Compound; Symmetry; Functional; abs(C_Q) for Sc [MHz]; Highest Sc NQR frequency [MHz]
Rb2Sc2USe6; C2/m; r2SCAN+rVV10; 0.805; 0.171